Computed values

AlLaS3 in R-3c, #167 by rSCAN (remark: doubtful: the cell and its end members may not have kept one structure) → E_mix (ref. La2S3 and Al2S3, both R-3c) 28.30 meV/atom